First-principles data

r2SCAN+rVV10 predicts that the etch reaction MnCl2(s) + 2 THF(g) → MnCl2(THF)2(g) of bulk solid MnCl$_{2}$ (R-3m) has an overall reaction energy per atom removed of 0.34 eV.

r2SCAN+rVV10//rev-vdW-DF2 gives the surface reaction CH$_{3}$CH$_{2}$I_ads → CH$_{2}$CH$_{2}$I_ads + H_ads on Ir(111) with 4.8 × 10¹⁴ cm⁻² of preadsorbed I (1.03 nm² surface supercell) (remark: not checked against measurements) a reaction energy (each species adsorbed separately) of -0.06 eV.

G0W0@ωB97X-D3(BJ)//ωB97X-D3(BJ) predicts that gaseous AlH2(NMe3) (name: dihydrido(trimethylamine)aluminium) (remark: not checked against measurements) has a binding energy of occupied level 7 (counted from the highest, with levels of like energy grouped) of 13.2 eV, a binding energy of occupied level 8 (counted from the highest, with levels of like energy grouped) of 14.0 eV, a binding energy of occupied level 9 (counted from the highest, with levels of like energy grouped) of 14.3 eV, a binding energy of occupied level 10 (counted from the highest, with levels of like energy grouped) of 15.1 eV, a binding energy of occupied level 11 (counted from the highest, with levels of like energy grouped) of 17.0 eV and a binding energy of occupied level 12 (counted from the highest, with levels of like energy grouped) of 17.7 eV.

HSE06 predicts that a missing gallium atom with 3 added H near the interface of amorphous Al$_{2}$O$_{3}$ on amorphous InGaZnO$_{4}$ (2.2 Å deep in a-InGaZnO$_{4}$, measured from interface 1) (remark: one site in one model; includes a wider rearrangement of the stack; an unsure charge correction; not checked against measurements) has a binding energy (positive if bound) relative to 3 separate atoms of interstitial H 4.7 Å into the amorphous InGaZnO4 (Fermi level at the VBM of amorphous InGaZnO4) of -3.38 eV.

r2SCAN+rVV10 predicts that an yttrium substitutional on gallium in tetragonal GaAlSb$_{2}$ (P-4m2) (ordered alloy) has a Bader charge of the Y atom (defect charge 0) of 1.71 e.

r²SCAN gives substitutional Ag on the Ge site at the 90° Shockley partial dislocation in cubic Ge (Fd-3m) (Burgers vector 1/6⟨112⟩, line along ⟨110⟩, glide plane (111), core structure: glide set, with the double-period reconstruction, one defect per 16.1 Å of line) (remark: not checked against measurements) a transition level above the bulk valence band (+1/0, in the bulk) of 0.04 eV and a transition level above the bulk valence band (0/-1, in the bulk) of 0.13 eV.

rev-vdW-DF2 predicts that gaseous La(C11H21Si2)3 (C11H21Si2 has SMILES C[Si](C)(C)c1cc[c-]([Si](C)(C)C)c1) (from the crystal, s.g. P21/c, 4 f.u./primitive cell, hypothetical packing copied from the Y compound) has a dipole moment of 0.05 D and a mean La-C bond length of 2.849 Å.

one-shot HSE06 on r2SCAN+rVV10 orbitals and geometries gives a substrate-free film of 7 cation layers cut parallel to (0001) from a wurtzite-type GaN crystal (P63mc) (2×2 cell, 3 OH⁻ on the positive face and 3 H⁺ on the negative face, 1 Y substituting Ga per 35 Å² cell, dopants in the outermost cation layer of the negative face) (remark: not checked against measurements) a solution energy (taking up rock-salt YN and giving off wurtzite GaN) of 1.973 eV per Y.

r2SCAN+rVV10 gives an antiparallel bilayer of CdI$_{2}$ with its top layer displaced by 5/12 of the long cell diagonal from AbC CbA stacking (sites lettered from the bottom, anions in capitals, AbC AcB is at 1/3) (remark: not checked against measurements) an energy relative to AbC AcB stacking of 9.09 meV per unit cell, an interlayer spacing between the facing atomic planes of 3.570 Å and an electrostatic potential step (vacuum above minus below) of 1.9 mV.

PBEsol predicts that the band of the bend of NH bonded to Al and Hf (mixed with the antisymmetric Hf-N stretch of NH2 bonded to Hf; the lower in wavenumber of 2 such; one mode per cell) at the reacting site after the step N-H* + N-Hf(NH2)3* → (N)2Hf(NH2)2* + NH3 (earlier: HfCl4 binds at N-H and loses Cl as HCl, then NH3 replaces the grafted group's Cl with NH2, releasing HCl (three times)) on NH$_{2}$/H-terminated AlN(10-10) (one NH$_{2}$ on each surface Al, one H on each surface N) (0.9 nm² supercell) (remark: not checked against measurements; the product may have lower forms) has an infrared intensity (per cell, field normal to the surface) of 0.7 km/mol.

r2SCAN with semicore states gives an O atom (bonded to 1 In and 2 Ga at 1.82 to 2.10 Å) (the lower in coupling of 2 such) in amorphous mixed oxide of indium, gallium and zinc in the atomic proportions 1:4:1 (quenched, defect-free, sample ID 4) (remark: such values missed their lab check; a learned potential made the glass) a quadrupole coupling C_Q of ¹⁷O of 4.33 MHz.

LAK on r2SCAN geometries predicts that an In atom (bonded to 6 O at 2.12 to 2.26 Å) in amorphous mixed oxide of indium, gallium and zinc in the atomic proportions 3:2:1 (quenched, defect-free, sample ID 4) (remark: such values missed their lab check, which had only other elements; a learned potential made the glass) has a quadrupole coupling C_Q of ¹¹⁵In of 195 MHz.

r²SCAN gives an O atom (bonded to 3 In and 1 Zn; 3.24 Å from the defect) at interstitial H (charge +1; as a hydroxyl; nearest metals Zn at 2.4 Å, Zn at 2.4 Å, Zn at 2.6 Å, Zn at 2.6 Å and In at 2.7 Å) in indium zinc oxide (amorphous, 1 In per 5 Zn) (remark: such values missed their lab check; a learned potential made the glass) a quadrupole coupling C_Q of ¹⁷O of 1.52 MHz and a field-gradient asymmetry η of 0.67.

r2SCAN+rVV10//rev-vdW-DF2 predicts that CO adsorbed on Si-terminated NiSi2(111) precovered with 15.6 Ni per nm² (1.15 nm² cell) (remark: the same calculation in rev-vdW-DF2 missed its lab check on clean surfaces) has an adsorption energy (negative if bound) of -1.84 eV and a change in adsorption energy from the clean surface (positive if weaker) of -1.53 eV.

DD-PBE0 on HSE06 geometries gives a zinc substitutional on silicon in zinc-blende SiGe (F-43m) (an ordered alloy, charge -1, spin 1/2, about Cs symmetry, nucleus: Ge with 3 Si at 2.38 to 2.41 Å and 1 Zn at 2.39 Å, 3.93 Å from the atom with the most spin, mean of 2 alike) (remark: probably depends on the cell's size; the isotropic part lacks core polarization) an isotropic ⁷³Ge hyperfine coupling a of -2.87 MHz and an axial ⁷³Ge hyperfine coupling b (A∥ = a + 2b) of -1.57 MHz.

binary-encounter-Bethe (BEB) theory on G0W0 levels//ωB97X-D3(BJ) gives gaseous Te(iPr)2 (name: diisopropyltellurium) (remark: not checked against measurements) a total electron-impact ionization cross section at 8 eV of 0.229 Å², a total electron-impact ionization cross section at 10 eV of 1.15 Å², a total electron-impact ionization cross section at 12 eV of 2.49 Å², a total electron-impact ionization cross section at 15 eV of 5.24 Å², a total electron-impact ionization cross section at 20 eV of 10.7 Å² and a total electron-impact ionization cross section at 30 eV of 18.2 Å².

LDA gives Al,H-codoped monoclinic ZrO$_{2}$ (P21/c) with Al on 3.12% of cation sites and H on 1.56% of anion sites (unstressed, disorder represented by a single Zr$_{31}$AlO$_{63}$H quasirandom cell) (remark: not checked against measurements) a shortest edge of the pseudocubic cell of 5.085 Å, a middle edge of the pseudocubic cell of 5.161 Å and a longest edge of the pseudocubic cell of 5.251 Å.

PBEsol gives P diffusion in bulk hcp Ru (remark: the same calculation in r2SCAN missed its lab check) a migration barrier of the pair of substitutional P and a vacancy on Ru sites of 1.42 eV and a migration barrier of the P interstitial or interstitialcy of 1.12 eV.

r²SCAN predicts that cubic BN (F-43m) with a 6.25% Mg fraction on the B sublattice (5.3×10²¹ cm⁻³) (neutral dopants on a regular lattice, r2SCAN cell of the dopant-free crystal, SOC off) (remark: the same calculation in HSE06 missed its lab check) has a theoretical change in the band gap (undoped host with as many holes in jellium) of 0.106 eV, an optical effective mass (undoped host with as many holes in jellium) of 0.765 m_e and a unscreened plasma energy (undoped host with as many holes in jellium) of 3.10 eV.

rev-vdW-DF2 gives the band of the bend of OH bonded to Si (mixed with the Si-O stretch of OH bonded to Si; motion of the slab's own bonds; the 2nd highest in wavenumber of 3 such; one mode per cell) at the reacting site before the step Hf-O-H* + TiCl4 → Hf-O-TiCl3* + HCl (earlier: HfCl4 binds at O-H and loses Cl as HCl, then H2O replaces the grafted group's Cl with OH, releasing HCl (three times)) on hydroxylated α-cristobalite SiO$_{2}$(101) (single silanols, 4.9 OH/nm²) (1.6 nm² supercell) (remark: such values missed their lab check in r2SCAN+rVV10) a harmonic wavenumber of 977 cm-1.

HSE06 on r2SCAN geometries gives a Zn atom (bonded to 3 O and 1 H; to 4 O without the defect; 1.92 Å from the defect) at an O vacancy holding one H (charge +1; as H on metal; the missing O was bonded to 1 Ga and 2 Zn; nearest metals Ga at 1.7 Å, Zn at 1.9 Å, Zn at 2.1 Å, Ga at 3.2 Å and Zn at 3.2 Å) in gallium zinc oxide (amorphous, 1 Ga per 5 Zn) (remark: such values missed their lab check; a learned potential made the glass) a quadrupole coupling C_Q of ⁶⁷Zn of 34.5 MHz.

r²SCAN predicts that interstitial oxygen near the interface between amorphous HfO$_{2}$ and the underlying amorphous InGaZnO$_{4}$ (on the amorphous InGaZnO$_{4}$ side of interface 1 at 0.7 Å, 1 In + 1 O neighbours in the +1 state and 1 Ga + 1 In + 1 Zn in the -2 state) (remark: one site in one model; the glass itself may hold the carrier; includes a wider rearrangement of the stack; the defect moves or rebonds away from this site; not converged with the cell's size; its depth differs with its charge; the same calculation in HSE06 missed its lab check) has a transition level above valence band of amorphous InGaZnO4 (0/-2) of 1.50 eV.

optB88-vdW//rev-vdW-DF2 predicts that the reaction Al(C2H5)(Cp)* → Al(Cp)* + C2H5* on Al-terminated Ni2Al3(10-11) (remark: the same calculation in rev-vdW-DF2 missed its lab check; an adsorbate's ring lies on the surface, and has nearly left its metal; the barrier may be far too high, as the path may not begin at the reactant's lowest pose) has an activation barrier from the adsorbed reactant of 0.72 eV.

B2GP-PLYP-D3(BJ)//ωB97X-D3(BJ) gives the gas-phase ion-pair formation e⁻ + SbMe2Ph → SbMePh⁺ + CH3⁻ + e⁻ (remark: not checked against measurements) a thermochemical threshold energy at 0 K of 9.43 eV.

ωB97M-V/C-PCM//B3LYP-D4 gives aqueous Si–Si bond cleavage in Si(SiH$_{3}$)$_{2}$(OH)-SiH$_{3}$ (a cluster model of silicon) by H2O with the assistance of NH$_{3}$ (direct reaction in 1 M etchant without forming an adduct, 3 extra explicit solvent waters) (remark: this method missed its lab check; the change with temperature is unreliable) a log10 of the Eyring rate per bond in s⁻¹ (80 °C, 1 mol/L of etchant) of 1.6.

DD-r2SCAN predicts that In on Si's site next to Se on Si's site in diamond cubic Si (Fd-3m) (net spin 0 μB at charge +1 and 1 μB at charge 0) (remark: such values missed their lab check) has an emission width at 0 K (electron capture at charge +1) of 0.06 eV and an emission width at 0 K (hole capture at charge 0) of 0.07 eV.

HSE06 predicts that a vanadium substitutional on carbon in orthorhombic Si$_{2}$CN$_{4}$ (Aea2) (remark: this method missed its lab check) has a highest stable charge of 1 e.

r²SCAN gives a vacancy–nitrogen defect pair (v$_\text{Al}$–N$_\text{i}$) in cubic PtAl (P2$_{1}$3) (remark: not checked against measurements; a lower pair with a displaced host atom isn't counted; only metastable, as the same atoms are lower as a pair) a formation energy relative to that of N's most stable site (extreme Pt-rich limit, where a native defect costs no energy) of 0.53 eV, a formation energy relative to that of N's most stable site (extreme Al-rich limit, where a native defect costs no energy) of 3.60 eV and a formation energy relative to that of N's most stable site (chemical potentials midway between their two extremes) of 1.62 eV.

HSE06 on r2SCAN geometries gives interstitially incorporated Sr in amorphous Si$_{2}$N$_{2}$O (total cell charge 0, mean over cells of the lowest-energy site) (remark: not checked against measurements; a learned potential made the glass; the guest binds to a flaw of the glass in some cells; the glass settled further in some cells) a solution energy (against a free Sr atom) of -3.25 eV.

LAK on r2SCAN geometries predicts that the O atom (of those within 4 Å) whose 1s level changes most at interstitial H (charge -1) in amorphous mixed oxide of indium, gallium and zinc in the atomic proportions 1:2:1 (remark: such values missed their lab check; a learned potential made the glass; most sites include a lasting rearrangement of the glass; most sites probably have a lower form) has a size of the quadrupole coupling C_Q of ¹⁷O (mean over 31 sites) of 3.81 MHz, a size of the quadrupole coupling C_Q of ¹⁷O (lowest of 31 sites) of 2.23 MHz, a size of the quadrupole coupling C_Q of ¹⁷O (highest of 31 sites) of 6.14 MHz, a scatter (1σ) of the size of the quadrupole coupling C_Q of ¹⁷O (over 31 sites) of 1.05 MHz, a size of the quadrupole coupling C_Q of ¹⁷O (mean over the 6 sites where it's bonded to 2 Ga and 1 Zn) of 4.64 MHz and a size of the quadrupole coupling C_Q of ¹⁷O (mean over the 4 sites where it's bonded to 1 In and 2 Ga) of 3.97 MHz.

HSE06 on r2SCAN+rVV10 geometries gives wurtzite AlN alloyed with Y at 33.3% of the cation sites ((0001) film, 0% biaxial strain, Al$_{32}$Y$_{16}$N$_{48}$ SQS cell, homogeneous polarization switching via the h-BN-like structure) (remark: not checked against measurements) a switching barrier of 324.4 meV per formula unit.

rev-vdW-DF2 predicts that gaseous Bi(O2CCF3)3 (from the P21/c crystal, 4 f.u. per primitive cell) has a dipole moment of 3.68 D and a mean Bi-O bond length of 2.339 Å.